Simulation summary

H-transfer step from adsorbed CH₃CHCH₂ to the Ni(111) surface, CH₃CHCH₂* → CH₂CHCH₂* + H*; optB88-vdW//rev-vdW-DF2 (remark: not checked against measurements); reaction energy with each species adsorbed separately: -0.12 eV
the reaction H2* + Cl* → HCl* + H* on Ni-terminated δ-Ni2Si(100) (axes b < a < c); RPBE//rev-vdW-DF2 (remark: not checked against measurements); reaction energy with each species adsorbed separately: 0.95 eV
H loss from SiH₂Cl₂* to give SiHCl₂* and H* on the Si-terminated (210) facet of HfSi (axis convention b < c < a); RPBE//rev-vdW-DF2 (remark: not checked against measurements); reaction energy with each species adsorbed separately: -0.15 eV
H-transfer step from adsorbed CH₂CF₂ to the Ir(111) surface, CH₂CF₂* → CHCF₂* + H*; rev-vdW-DF2 (remark: not checked against measurements); reaction energy with each species adsorbed separately: -0.15 eV
the reaction cyclo[CH(SiI)CHCHCHCH]* → cyclo[CH(Si)CHCHCHCH]* + I* on Si-terminated PtSi(011) (axes b < a < c); rev-vdW-DF2 (remark: not checked against measurements); reaction energy with each species adsorbed separately: -0.21 eV
a-Al₂O₃ slab with 7.2 surface OH per nm², reaction OH* + triazole → C2H2N3* + H2O (triazole = 1,2,4-triazole), surface cell area 1.11 nm²; rev-vdW-DF2//r2SCAN+rVV10 (remark: not checked against measurements; one patch of a glass that a learned potential made; other bonds change too; the slab has a lower form); ΔE, separated reactants → adsorbed products: -0.36 eV; E(separated products) − E(separated reactants): 0.32 eV; energy cost of desorbing the volatile by-product: 0.67 eV
Mo(110) with 3.6 F/nm² on the terrace, etch step *MoF2 + *F → MoF3(g) (the Mo is an adatom, and takes F from the terrace), 1.12 nm² supercell; rev-vdW-DF2//r2SCAN+rVV10 (remark: not checked against measurements; a structure isn't fully relaxed; its electronic state is in doubt); reaction energy to the adsorbed products, before desorption: 0.74 eV
bare (110) face of tungsten, reaction PhCOOH → C7H5O2* + H* (by C-H scission; PhCOOH = benzoic acid), surface cell area 1.13 nm²; optB88-vdW//r2SCAN+rVV10 (remark: not checked against measurements); ΔE, separated reactants → adsorbed products: -3.46 eV